Within r²SCAN, La2Rh5Ga4 (Fmmm) is found to have an ε1 at 633 nm of -1.3 and an imaginary part of the relative permittivity at 633 nm of 17.
Within r²SCAN, YMg4Pt (Pmma, #51) is found to have an ε1 at 633 nm of -12 and an imaginary part of the relative permittivity at 633 nm of 17.